Calculated properties

* Fd-3m LaMg2(110) on P4mm PbTiO3(210): r²SCAN+rVV10 (remark: this method failed a lab check: work of separation) work of separation W_sep 2.80 J m⁻²